Relaxed structures from a DFT study of interstitial Au in YAl3N4 (Cm)

They can include metastable forms and reference structures, such as a clean host or a free molecule. Learned potentials proposed many of the starting structures, and made any amorphous part.

A periodic cell (Al27AuN36Y9, charge +3), relaxed in r2SCAN with forces of up to 0.26 eV/Å left:
73
Lattice="0 -9.8123 0 9.1326 0 5.0285 -8.6343 -4.9061 5.0669" pbc="T T T"
Y -0.017 -9.62 0.069
Y 0.042 -6.63 0.228
N 0.132 -4.889 1.319
N 0.146 -1.475 1.391
Al 2.458 -8.177 2.003
Al 2.094 -1.754 1.959
N 0.446 -8.364 2.057
Al 1.876 -4.884 2.054
Al -1.638 -1.757 2.283
Al -1.429 -4.873 2.407
Al -1.598 -8.139 2.504
Al 0.295 -10.159 2.983
N -1.524 -9.894 3.13
N 4.537 -8.166 3.376
N 1.128 -8.008 3.432
N -1.304 -6.515 3.394
N -1.27 -3.249 3.368
N 4.655 -1.638 3.43
N 4.73 -4.891 3.474
N 1.366 -1.701 3.719
N -4.632 -6.529 3.93
N 1.259 -4.862 3.902
N -4.599 -9.809 3.968
N 7.193 -9.777 3.999
N -4.634 -3.268 3.973
N 7.232 -6.579 4.089
N 7.164 -3.204 4.06
Al 0.285 -6.373 4.424
Al -5.51 -4.912 4.42
Al 0.38 -3.217 4.376
Al -5.485 -11.429 4.472
Al -5.477 -8.177 4.461
Al 6.242 -8.159 4.474
Al 6.323 -4.89 4.529
Al 6.249 -1.611 4.478
Y 3.175 -4.854 5.036
Y -2.694 -13.052 5.081
Y 3.147 -11.396 5.075
Y -2.64 -9.816 5.067
Y 3.073 -8.155 5.067
Y -8.621 -8.101 5.067
Y -2.753 -6.508 5.097
Au 0.444 -9.109 5.195
N 3.297 -9.751 6.441
N -2.562 -8.164 6.417
N 3.292 -6.519 6.361
N -5.688 -4.977 6.443
N -2.519 -4.873 6.428
N 3.258 -3.241 6.41
N 5.845 -1.662 6.415
N 0.099 -13.019 6.508
N -5.734 -11.381 6.47
N -2.516 -11.422 6.452
N -5.747 -8.243 6.46
N 5.95 -8.137 6.453
N 0.095 -6.487 6.517
N 5.96 -4.882 6.502
N 0.049 -9.767 7.077
Al 5.025 -9.806 7.138
Al 4.997 -6.501 7.105
Al 4.958 -3.281 7.125
Al -0.829 -4.85 7.163
Al -0.859 -11.454 7.288
Al -0.944 -8.096 7.3
Al 1.81 -13.043 7.527
Al -3.99 -11.363 7.527
Al -4.016 -8.198 7.537
Al 1.849 -6.511 7.527
Al -3.972 -4.949 7.525
Al 1.903 -9.79 7.692
N 1.954 -11.465 8.644
N 2.029 -8.109 8.555
N 1.917 -4.886 8.556

A periodic cell (Al27AuN36Y9, charge +1), relaxed in r2SCAN with forces of up to 0.17 eV/Å left:
73
Lattice="0 -9.8123 0 9.1326 0 5.0285 -8.6343 -4.9061 5.0669" pbc="T T T"
Y 0.116 -6.565 0.073
N -0.017 -8.306 1.326
N -0.064 -4.824 1.301
N 0.125 -1.639 1.409
Al 1.672 -4.821 2.003
Au 3.548 -7.112 2.129
Al 1.828 -1.707 2.136
Al 1.544 -8.567 2.199
Al -1.423 -8.218 2.503
Al -1.414 -4.903 2.512
Al -1.372 -1.663 2.503
N -1.234 -6.57 3.438
N -1.3 -9.841 3.517
N 4.882 -8.17 3.456
N 4.965 -4.818 3.55
N -1.288 -3.292 3.519
N 4.711 -1.639 3.463
N -4.716 -13.052 3.948
N -4.668 -9.815 3.889
N 1.246 -4.944 3.881
N 1.191 -8.266 4.002
N -4.644 -6.541 3.959
N 7.213 -6.53 4.034
N 1.234 -1.675 3.996
Al -5.657 -11.402 4.221
Al -5.52 -8.184 4.448
Al 0.315 -9.87 4.549
Al 0.365 -6.57 4.458
Al -5.541 -4.918 4.464
Al 0.356 -3.327 4.482
Al 6.32 -1.633 4.495
Al 6.428 -8.25 4.637
Al 6.462 -4.744 4.71
Y 3.239 -4.944 4.904
Y 3.207 -8.192 4.966
Y -8.569 -8.118 5.036
Y -2.714 -6.546 5.045
Y -2.789 -13.017 5.118
Y -2.808 -9.861 5.119
Y 3.179 -1.67 5.06
N -6.354 -11.162 5.966
N 3.381 -9.794 6.323
N 3.344 -6.552 6.305
N 3.372 -3.36 6.323
N -2.18 -11.432 6.416
N -2.557 -8.183 6.398
N -2.573 -4.899 6.382
N 0.173 -9.747 6.506
N 5.999 -8.186 6.535
N 0.094 -6.544 6.494
N 0.179 -3.377 6.478
N 6.012 -1.649 6.506
N -5.829 -8.19 6.558
N -5.856 -4.995 6.571
N 6 -4.9 6.593
Al -0.466 -11.469 7.122
Al 5.06 -9.818 7.103
Al -0.846 -8.167 7.139
Al 5.019 -6.541 7.124
Al -0.861 -4.919 7.117
Al 5.034 -3.286 7.134
Al 1.889 -9.748 7.414
Al 1.879 -6.55 7.439
Al 1.89 -3.372 7.415
Al -3.998 -8.172 7.547
Al -3.999 -4.955 7.532
Al -2.945 -11.323 8.021
N 1.82 -11.464 8.239
N 2.031 -8.169 8.438
N 2.008 -4.944 8.465
N -1.35 -8.096 9.038
N -1.437 -4.921 9.012
Y 0.487 -5.004 10.039

A periodic cell (Al27AuN36Y9, charge -3), relaxed in r2SCAN with forces of up to 0.16 eV/Å left:
73
Lattice="0 -9.8123 0 9.1326 0 5.0285 -8.6343 -4.9061 5.0669" pbc="T T T"
Y 0.14 -0.113 0.09
N -0.125 -8.191 1.31
N -0.002 -1.808 1.423
N -0.192 -4.846 1.481
Al 1.548 -8.357 2.178
Al 1.573 -4.635 2.191
Al 1.662 -1.67 2.262
Al -1.477 -8.217 2.579
N 2.834 -3.149 2.594
Al -1.439 -1.724 2.603
Al -1.531 -4.92 2.663
Al 4.727 -3.3 2.691
N -1.385 -9.852 3.542
N -4.492 -9.849 3.551
N 5.177 -8.208 3.646
N -1.411 -6.614 3.588
N 5.031 -4.961 3.594
N 5.037 -1.668 3.605
N -1.509 -3.29 3.689
N -4.831 -3.381 3.793
N -4.765 -6.673 3.915
N 1.075 -8.273 4.01
N 1.017 -11.428 4.082
Al -5.515 -11.285 4.133
Al -5.592 -8.468 4.093
N 0.981 -4.912 4.059
Al -5.67 -5.017 4.393
Al 0.244 -6.592 4.511
Al 0.205 -9.839 4.583
Al 0.175 -3.279 4.617
Y 3.241 -8.147 4.691
Y 3.12 -4.929 4.723
Al 6.55 -4.911 4.71
Al 6.543 -1.814 4.669
Al 6.681 -8.148 4.753
Y 3.153 -1.736 4.774
Y -8.389 -8.28 5.032
Y -8.307 -11.336 5.185
Y -2.92 -9.958 5.183
Y -2.908 -6.577 5.181
Y -3.111 -13.063 5.314
N -6.447 -9.626 5.374
N 3.395 -9.811 6.046
N 3.352 -6.564 6.15
N 3.394 -3.346 6.158
N -6.308 -5.018 6.314
N -2.073 -11.525 6.419
N -2.341 -4.927 6.426
N 0.151 -9.786 6.515
N -2.577 -8.251 6.456
N 6.045 -8.178 6.53
N 0.1 -6.621 6.486
N 6.065 -1.736 6.51
N 5.988 -4.974 6.593
N 0.276 -3.347 6.563
Au -5.455 -11.468 6.655
Al 5.105 -9.858 6.846
Al 4.981 -6.587 7.068
Al -0.597 -4.944 7.095
Al 5.016 -3.361 7.059
Al -0.452 -11.488 7.205
Al 1.922 -9.803 7.215
Al -0.821 -8.238 7.165
Al 1.88 -6.596 7.286
Al 2.011 -3.355 7.392
Al -3.096 -11.486 7.906
Al -3.022 -4.952 8.082
N 1.95 -11.457 8.204
N 1.977 -8.203 8.16
N 1.911 -5.01 8.339
N -1.319 -4.992 9.049
N -1.22 -11.434 9.098
N -1.237 -8.254 9.073

A periodic cell (Al27AuN36Y9, charge -2, atomic moments summing to 0.5 μB), relaxed in r2SCAN with forces of up to 0.20 eV/Å left:
73
Lattice="0 -9.8123 0 9.1326 0 5.0285 -8.6343 -4.9061 5.0669" pbc="T T T"
N -0.08 -8.182 1.307
N 0.012 -1.814 1.412
N -0.175 -4.843 1.479
Al 1.576 -8.425 2.167
Al 1.58 -4.593 2.191
Al 1.675 -1.666 2.258
Al -1.454 -8.205 2.564
N 2.839 -3.143 2.569
Al -1.425 -1.723 2.591
Al -1.522 -4.92 2.657
Al 4.729 -3.297 2.688
N -1.359 -9.842 3.523
N -4.49 -9.874 3.573
N -1.397 -6.611 3.58
N 5.024 -4.95 3.606
N 5.037 -1.674 3.61
N 5.169 -8.22 3.656
N -1.492 -3.29 3.686
N -4.843 -3.338 3.835
N -4.767 -6.668 3.914
N 1.103 -8.265 3.989
N 1.01 -4.924 4.04
N 1.019 -11.43 4.073
Al -5.569 -11.284 4.106
Al -5.588 -8.468 4.095
Al -5.676 -5.011 4.397
Al 0.254 -6.594 4.506
Al 0.224 -9.834 4.566
Al 0.194 -3.285 4.602
Y 3.251 -8.151 4.713
Al 6.542 -4.89 4.726
Al 6.546 -1.811 4.671
Al 6.671 -8.172 4.759
Y 3.133 -4.919 4.752
Y 3.151 -1.739 4.769
Y -8.393 -8.284 5.013
Y -2.878 -9.94 5.144
Y -8.493 -5.029 5.142
Y -8.35 -11.327 5.162
Y -2.901 -6.578 5.175
Y -3.079 -13.07 5.302
N -6.418 -9.671 5.387
N 3.392 -9.82 6.062
N 3.357 -6.563 6.159
N 3.387 -3.332 6.183
N -6.296 -5.037 6.304
N -2.158 -11.507 6.44
N -2.347 -4.93 6.426
N 0.125 -9.79 6.496
N -2.58 -8.252 6.451
N 6.051 -8.185 6.542
N 0.103 -6.624 6.481
N 0.241 -3.34 6.548
N 6.069 -1.735 6.518
N 5.981 -4.96 6.61
Au -5.502 -11.483 6.7
Al 5.106 -9.867 6.858
Al 4.986 -6.586 7.074
Al -0.605 -4.952 7.097
Al 5.01 -3.34 7.08
Al -0.49 -11.484 7.187
Al 1.902 -9.804 7.206
Al -0.828 -8.233 7.163
Al 1.883 -6.597 7.288
Al 1.977 -3.348 7.381
Al -3.07 -11.483 7.989
Al -3.025 -4.96 8.084
N 1.914 -11.454 8.198
N 1.98 -8.211 8.162
N 1.909 -5.001 8.33
N -1.251 -11.437 9.096
N -1.233 -8.253 9.073
N -1.312 -4.993 9.052

A periodic cell (Al27AuN36Y9, atomic moments summing to 0.7 μB), relaxed in r2SCAN with forces of up to 0.14 eV/Å left:
73
Lattice="0 -9.8123 0 9.1326 0 5.0285 -8.6343 -4.9061 5.0669" pbc="T T T"
Y 0.067 -3.284 0.045
N 0.047 -8.191 1.444
N 0.164 -4.98 1.353
N 0.163 -1.589 1.354
N 2.781 -3.283 1.609
N 2.737 -9.784 2.346
N 2.736 -6.597 2.348
Al 1.772 -4.923 2.271
Al 1.772 -1.643 2.27
Al -1.355 -4.948 2.443
Al -1.356 -1.617 2.444
Al -1.422 -8.189 2.537
Al 1.537 -8.192 2.526
Al 4.657 -9.802 2.641
Al 4.659 -6.582 2.642
N -1.265 -3.283 3.373
N -1.342 -9.854 3.506
N -1.339 -6.523 3.504
N 4.851 -4.892 3.481
N -4.439 -3.275 3.549
N 4.85 -1.679 3.482
N 4.921 -8.192 3.589
Al -5.479 -11.505 3.739
Al -5.477 -4.862 3.739
N -4.684 -9.814 3.8
N -4.681 -6.55 3.802
N 1.126 -11.485 4.088
N 1.129 -4.893 4.088
Al -5.561 -8.184 4.272
N 0.986 -8.19 4.268
Al 6.441 -4.93 4.46
Al 0.274 -3.284 4.506
Al 6.441 -1.635 4.46
Al 0.224 -9.866 4.61
Al 6.478 -8.189 4.553
Al 0.226 -6.514 4.609
Y 3.152 -8.188 4.862
Y 3.19 -4.968 4.904
Y 3.186 -1.602 4.903
Y -2.708 -3.285 5.044
Y -8.427 -11.511 5.052
Y -2.867 -9.857 5.096
Y -2.861 -6.53 5.096
Y -8.426 -4.871 5.053
Au -5.642 -13.086 5.692
N 3.367 -3.285 6.216
N 3.341 -9.789 6.285
N 3.343 -6.592 6.285
N -2.624 -11.489 6.442
N -2.605 -8.193 6.379
N 6.07 -4.96 6.402
N -2.626 -4.898 6.442
N 6.07 -1.603 6.402
N 6.064 -8.188 6.502
N -0.041 -3.284 6.466
N -0.01 -9.836 6.556
N -0.011 -6.543 6.555
Al 5.185 -3.281 6.791
Al 5.084 -9.772 6.977
Al 5.086 -6.602 6.977
Al -0.904 -11.465 7.176
Al -0.914 -8.189 7.152
Al -0.905 -4.914 7.177
Al 1.747 -3.282 7.212
Al 1.781 -9.784 7.336
Al 1.783 -6.591 7.335
Al -4.014 -8.191 7.569
N 1.921 -11.474 8.175
N 1.922 -4.9 8.176
N 1.936 -8.187 8.393
N -1.332 -8.189 9.031
N -1.274 -11.465 9.063
N -1.273 -4.913 9.064

A periodic cell (Al27AuN36Y9, charge +2, atomic moments summing to 0.9 μB), relaxed in r2SCAN with forces of up to 0.14 eV/Å left:
73
Lattice="0 -9.8123 0 9.1326 0 5.0285 -8.6343 -4.9061 5.0669" pbc="T T T"
Y 0.004 -3.263 0.016
Y 0.036 -6.664 0.096
N 0.123 -4.939 1.31
N 0.146 -1.561 1.416
N 0.197 -8.397 1.521
Al 2.038 -8.112 2.019
Al 2.035 -1.744 1.969
Al 1.845 -4.9 2.056
Al -1.573 -1.751 2.316
Al -1.525 -8.134 2.36
Al -1.395 -4.913 2.416
Al 0.331 -9.962 2.919
N -1.497 -9.86 3.123
N 4.677 -8.147 3.384
N -1.242 -6.563 3.382
N -1.282 -3.278 3.38
N 4.592 -1.614 3.446
N 4.712 -4.894 3.455
N 1.29 -1.653 3.719
N 1.453 -7.982 3.825
N 1.249 -4.843 3.906
N -4.543 -9.799 4.032
N 7.13 -9.792 3.951
N -4.603 -6.514 3.98
N -4.626 -3.256 3.962
N 7.203 -6.566 4.075
N 7.137 -3.191 4.088
Al 0.389 -6.467 4.402
Al 0.358 -3.215 4.365
Al -5.463 -11.423 4.505
Al -5.448 -8.166 4.502
Al 6.276 -8.161 4.457
Al -5.506 -4.886 4.458
Al 6.305 -4.896 4.528
Al 6.202 -1.604 4.489
Y 3.164 -4.879 5.022
Y -2.71 -13.034 5.069
Y 3.059 -11.356 5.067
Y -2.545 -9.77 5.074
Y 3.323 -8.171 5.117
Y -2.681 -6.516 5.072
Au 0.584 -9.155 5.323
N 3.278 -3.225 6.349
N -2.548 -11.399 6.439
N 5.905 -8.131 6.443
N 3.31 -6.5 6.392
N -2.587 -4.87 6.403
N 5.884 -1.657 6.445
N 0.076 -13.015 6.525
N -5.791 -11.406 6.494
N 3.339 -9.791 6.522
N -5.774 -8.234 6.48
N -2.579 -8.134 6.453
N -5.796 -4.913 6.495
N 5.969 -4.888 6.513
N 0.067 -6.482 6.567
Al 5.01 -6.486 7.141
Al -0.887 -4.855 7.14
Al 4.972 -3.27 7.112
N 0.004 -9.781 7.173
Al 5.09 -9.817 7.197
Al -0.899 -11.455 7.294
Al -0.955 -8.082 7.329
Al 1.848 -13.049 7.504
Al -4.046 -11.392 7.512
Al -4.058 -8.181 7.54
Al 1.852 -6.508 7.51
Al -4.059 -4.903 7.51
Al 1.907 -9.792 7.713
N 2.002 -4.868 8.485
N 2.028 -11.465 8.586
N 2.057 -8.1 8.569
Y 0.453 -4.947 10.004

A periodic cell (Al27AuN36Y9, charge -1), relaxed in r2SCAN with forces of up to 0.25 eV/Å left:
73
Lattice="0 -9.8123 0 9.1326 0 5.0285 -8.6343 -4.9061 5.0669" pbc="T T T"
N 0.259 -4.958 1.381
N 0.251 -1.598 1.383
N 0.083 -8.183 1.493
N 2.797 -3.275 2.337
Al 1.772 -1.646 2.449
N 2.789 -9.806 2.547
Al -1.281 -4.924 2.468
Al 1.775 -4.907 2.454
Al -1.288 -1.622 2.47
Al -1.404 -8.18 2.56
Al 1.574 -8.182 2.598
N 2.787 -6.561 2.563
Al 4.719 -9.797 2.692
Al 4.72 -6.566 2.689
Al 4.687 -3.279 2.661
Al -5.427 -8.165 3.354
N -4.352 -3.262 3.432
N -1.23 -3.274 3.405
N -1.366 -9.841 3.529
N -1.364 -6.517 3.526
N 5.021 -8.181 3.611
N 5.012 -4.914 3.56
N 5.01 -1.641 3.556
Al -5.437 -11.554 3.72
N -4.626 -9.828 3.669
N -4.618 -6.505 3.676
Al -5.434 -4.787 3.713
N 1.055 -11.44 4.215
N 1.054 -4.922 4.218
N 0.97 -8.181 4.33
Al 6.594 -4.928 4.487
Al 6.593 -1.616 4.485
Al 6.58 -8.181 4.559
Al 0.265 -3.275 4.578
Al 0.185 -9.842 4.655
Al 0.184 -6.519 4.655
Y 3.194 -8.175 4.807
Y 3.217 -4.962 4.824
Y 3.216 -1.593 4.822
Y -2.743 -3.278 5.015
Y -8.302 -11.513 5.077
Y -2.925 -9.826 5.122
Y -8.342 -8.183 5.095
Y -2.916 -6.54 5.122
Y -8.296 -4.854 5.08
Au -5.681 -13.078 5.732
N 3.409 -3.276 6.144
N 3.404 -9.773 6.258
N 3.411 -6.592 6.268
N -2.618 -11.483 6.432
N -2.611 -8.185 6.436
N -2.619 -4.884 6.433
N 6.198 -4.928 6.378
N 6.195 -1.611 6.377
N 6.108 -8.176 6.494
N -0.041 -3.274 6.504
N -0.046 -9.831 6.572
N -0.049 -6.528 6.572
Al 5.253 -3.268 6.716
Al 5.202 -9.854 6.878
Al 5.21 -6.494 6.883
Al -0.894 -11.469 7.187
Al 1.758 -9.831 7.24
Al -0.895 -8.18 7.185
Al 1.756 -6.521 7.24
Al -0.894 -4.889 7.19
Al 1.78 -3.27 7.168
N 1.959 -11.465 8.128
N 1.961 -4.885 8.126
N 1.912 -8.174 8.195
N -1.157 -11.471 9.084
N -1.171 -8.178 9.082
N -1.151 -4.886 9.088

A periodic cell (Al27AuN36Y9, charge +3), relaxed in HSE06:
73
Lattice="0 -9.8123 0 9.1326 0 5.0285 -8.6343 -4.9061 5.0669" pbc="T T T"
Y 0.013 -3.194 0.008
Y -0.01 -9.624 0.075
Y 0.042 -6.625 0.231
N 0.131 -4.886 1.319
N 0.143 -1.481 1.386
Al 2.445 -8.178 2.003
Al 2.102 -1.757 1.954
N 0.435 -8.358 2.055
Al 1.876 -4.884 2.056
Al -1.643 -1.756 2.283
Al -1.434 -4.87 2.404
Al -1.606 -8.144 2.509
Al 0.302 -10.158 2.963
N -1.514 -9.897 3.152
N 4.539 -8.167 3.384
N 1.113 -8.019 3.43
N -1.311 -6.514 3.395
N -1.274 -3.248 3.369
N 4.653 -1.64 3.438
N 4.725 -4.892 3.483
N 1.37 -1.695 3.711
N -4.624 -6.527 3.934
N 1.261 -4.86 3.903
N -4.601 -9.811 3.966
N 7.204 -9.776 4.005
N -4.628 -3.267 3.978
N 7.24 -6.579 4.093
N 7.169 -3.204 4.062
Al 0.279 -6.367 4.418
Al -5.509 -4.912 4.422
Al 0.379 -3.212 4.364
Al -5.49 -11.431 4.471
Al -5.476 -8.175 4.456
Al 6.247 -8.158 4.47
Al 6.324 -4.89 4.531
Al 6.252 -1.61 4.479
Y 3.174 -4.859 5.04
Y -2.688 -13.053 5.083
Y 3.144 -11.397 5.069
Y -2.653 -9.815 5.067
Y 3.069 -8.155 5.06
Y -2.745 -6.51 5.099
Au 0.444 -9.103 5.19
N -2.517 -11.421 6.447
N 3.294 -9.752 6.43
N -2.562 -8.167 6.412
N 3.294 -6.524 6.357
N -5.683 -4.973 6.449
N -2.515 -4.873 6.422
N 3.254 -3.24 6.406
N 5.841 -1.661 6.416
N 0.101 -13.016 6.509
N -5.735 -11.386 6.473
N -5.744 -8.248 6.458
N 5.95 -8.14 6.45
N 0.096 -6.484 6.514
N 5.957 -4.882 6.501
N 0.05 -9.762 7.061
Al 5.017 -9.807 7.137
Al 4.999 -6.501 7.108
Al 4.954 -3.281 7.128
Al -0.825 -4.846 7.163
Al -0.858 -11.449 7.286
Al -0.945 -8.098 7.3
Al 1.811 -13.045 7.532
Al -3.984 -11.365 7.533
Al -4.007 -8.199 7.542
Al 1.851 -6.514 7.527
Al -3.962 -4.949 7.529
Al 1.901 -9.79 7.687
N 1.948 -11.464 8.649
N 2.025 -8.11 8.56
N 1.918 -4.89 8.56

A periodic cell (Al27AuN36Y9, charge +2, net moment 1 μB), relaxed in HSE06 with forces of up to 0.15 eV/Å left:
73
Lattice="0 -9.8123 0 9.1326 0 5.0285 -8.6343 -4.9061 5.0669" pbc="T T T"
Y 0.033 -6.658 0.113
N 0.12 -4.914 1.29
N 0.136 -1.555 1.379
N 0.198 -8.401 1.526
Al 2.039 -8.106 2.048
Al 1.843 -4.894 2.047
Al 2.028 -1.753 1.951
Al -1.57 -1.767 2.297
Al -1.515 -8.131 2.364
Al -1.396 -4.905 2.407
Al 0.321 -9.981 2.887
N -1.507 -9.869 3.119
N 4.654 -8.147 3.413
N -1.235 -6.556 3.374
N -1.286 -3.276 3.377
N 4.703 -4.893 3.47
N 4.577 -1.611 3.462
N 1.296 -1.659 3.703
N 1.491 -7.962 3.859
N 1.245 -4.835 3.894
N 7.123 -9.788 3.956
N -4.599 -6.511 3.982
N -4.632 -3.256 3.955
N -4.506 -9.809 4.06
N 7.206 -6.566 4.087
N 7.139 -3.186 4.093
Al 0.357 -3.212 4.339
Al 0.403 -6.465 4.373
Al -5.459 -11.426 4.514
Al -5.425 -8.174 4.499
Al 6.27 -8.158 4.454
Al -5.51 -4.886 4.461
Al 6.297 -4.892 4.533
Al 6.197 -1.6 4.488
Y 3.033 -11.338 5.03
Y 3.15 -4.873 5.016
Y -2.714 -13.042 5.061
Y -2.525 -9.783 5.098
Y 3.337 -8.188 5.138
Y -2.672 -6.517 5.067
Au 0.593 -9.148 5.315
N 3.265 -3.188 6.319
N -2.555 -11.419 6.437
N -2.582 -8.131 6.447
N 3.319 -6.506 6.371
N -2.592 -4.872 6.392
N 5.875 -1.653 6.449
N 0.077 -13.017 6.53
N -5.799 -11.406 6.494
N -5.773 -8.235 6.465
N 5.899 -8.138 6.458
N -5.802 -4.912 6.505
N 5.962 -4.881 6.514
N 3.359 -9.829 6.62
N 0.067 -6.478 6.582
Al 5.008 -6.477 7.143
Al -0.895 -4.852 7.137
Al 4.955 -3.266 7.106
N -0.01 -9.78 7.159
Al -0.913 -11.464 7.296
Al 5.192 -9.817 7.257
Al -0.967 -8.074 7.33
Al -4.04 -11.396 7.523
Al -4.049 -8.184 7.544
Al 1.854 -6.506 7.492
Al -4.055 -4.897 7.508
Al 1.844 -3.245 7.495
Al 1.828 -9.818 7.747
N 2.087 -8.127 8.534
N 2.006 -4.877 8.481
N 2.023 -11.473 8.597
Y 0.449 -4.921 9.991
Y 0.514 -8.152 10.085

A periodic cell (Al27AuN36Y9, charge +1), relaxed in HSE06 with forces of up to 0.14 eV/Å left:
73
Lattice="0 -9.8123 0 9.1326 0 5.0285 -8.6343 -4.9061 5.0669" pbc="T T T"
Y 0.123 -6.567 0.071
N -0.034 -8.303 1.32
N -0.063 -4.833 1.301
N 0.12 -1.64 1.4
Al 1.675 -4.827 2
Au 3.545 -7.128 2.127
Al 1.825 -1.712 2.131
Al 1.522 -8.575 2.191
Al -1.431 -8.222 2.506
Al -1.409 -4.905 2.515
Al -1.369 -1.664 2.502
N -1.239 -6.574 3.443
N -1.305 -9.844 3.521
N 4.869 -8.154 3.454
N -1.286 -3.293 3.521
N 4.71 -1.637 3.462
N 4.966 -4.818 3.558
N -4.663 -9.814 3.893
N 1.256 -4.945 3.883
N -4.705 -13.054 3.952
N 1.196 -8.263 3.997
N -4.642 -6.539 3.96
N 7.22 -6.529 4.032
N 1.241 -1.67 3.994
Al -5.655 -11.403 4.233
Al -5.521 -8.185 4.445
Al 0.314 -9.867 4.545
Al 0.365 -6.568 4.455
Al -5.543 -4.915 4.462
Al 0.362 -3.324 4.476
Al 6.319 -1.629 4.494
Al 6.421 -8.249 4.634
Al 6.468 -4.738 4.714
Y 3.243 -4.941 4.909
Y 3.208 -8.189 4.969
Y -8.569 -8.124 5.042
Y -2.717 -6.546 5.049
Y -2.781 -13.022 5.117
Y -2.804 -9.86 5.117
Y 3.185 -1.666 5.054
N -6.356 -11.184 5.98
N 3.381 -9.796 6.319
N 3.341 -6.55 6.303
N 3.373 -3.354 6.319
N -2.188 -11.433 6.412
N -2.559 -8.183 6.394
N -2.577 -4.898 6.381
N 0.179 -9.747 6.505
N 5.993 -8.185 6.532
N 0.093 -6.544 6.493
N 0.185 -3.376 6.476
N 6.012 -1.649 6.504
N -5.831 -8.194 6.558
N -5.867 -4.992 6.575
N 6.003 -4.897 6.595
Al -0.466 -11.469 7.106
Al 5.06 -9.82 7.105
Al -0.848 -8.166 7.137
Al 5.017 -6.537 7.123
Al -0.862 -4.918 7.114
Al 5.034 -3.282 7.135
Al 1.894 -9.754 7.417
Al 1.88 -6.549 7.443
Al 1.896 -3.37 7.417
Al -3.994 -8.173 7.549
Al -3.999 -4.95 7.536
Al -2.933 -11.315 8.023
N 1.825 -11.466 8.25
N 2.026 -8.169 8.44
N 2.002 -4.944 8.469
N -1.348 -8.092 9.039
N -1.437 -4.917 9.01
Y 0.483 -5.001 10.041

A periodic cell (Al27AuN36Y9, net moment 1 μB), relaxed in HSE06:
73
Lattice="0 -9.8123 0 9.1326 0 5.0285 -8.6343 -4.9061 5.0669" pbc="T T T"
Y 0.073 -3.284 0.047
N 0.164 -4.981 1.344
N 0.163 -1.588 1.346
N 0.042 -8.191 1.436
N 2.78 -3.283 1.611
N 2.736 -9.77 2.34
N 2.736 -6.609 2.34
Al 1.775 -4.93 2.262
Al 1.775 -1.636 2.262
Al -1.347 -4.949 2.447
Al -1.348 -1.621 2.448
Al -1.418 -8.191 2.544
Al 1.524 -8.192 2.532
Al 4.659 -9.8 2.641
Al 4.662 -6.585 2.642
N -1.265 -3.285 3.38
N -1.347 -9.859 3.511
N -1.344 -6.522 3.509
N 4.85 -4.893 3.485
N 4.849 -1.679 3.486
N 4.922 -8.193 3.596
N -4.444 -3.275 3.567
Al -5.481 -11.5 3.722
Al -5.482 -4.867 3.722
N -4.68 -9.814 3.799
N -4.678 -6.55 3.802
N 1.136 -11.482 4.082
N 1.138 -4.894 4.082
Al -5.562 -8.184 4.259
N 0.985 -8.189 4.275
Al 6.439 -4.929 4.462
Al 0.285 -3.283 4.499
Al 6.439 -1.635 4.462
Al 0.225 -9.867 4.61
Al 6.48 -8.189 4.552
Al 0.227 -6.51 4.609
Y 3.152 -8.187 4.864
Y 3.194 -4.962 4.909
Y 3.191 -1.605 4.907
Y -2.705 -3.284 5.043
Y -8.435 -11.512 5.051
Y -2.867 -9.855 5.095
Y -2.862 -6.53 5.095
Y -8.434 -4.87 5.052
Au -5.624 -13.086 5.708
N 3.367 -3.284 6.225
N 3.341 -9.791 6.282
N 3.342 -6.589 6.284
N -2.628 -11.486 6.431
N -2.61 -8.193 6.374
N 6.073 -4.959 6.406
N -2.63 -4.898 6.43
N 6.074 -1.605 6.406
N 6.068 -8.188 6.504
N -0.044 -3.283 6.46
N -0.014 -9.835 6.555
N -0.016 -6.542 6.554
Al 5.187 -3.281 6.803
Al 5.087 -9.772 6.974
Al 5.087 -6.602 6.976
Al -0.908 -11.464 7.175
Al -0.918 -8.189 7.154
Al -0.91 -4.913 7.176
Al 1.742 -3.284 7.216
Al 1.779 -9.786 7.333
Al 1.779 -6.593 7.334
Al -4.012 -8.192 7.572
N 1.913 -11.474 8.184
N 1.913 -4.905 8.185
N 1.93 -8.19 8.396
N -1.326 -8.188 9.037
N -1.272 -11.463 9.063
N -1.271 -4.913 9.064
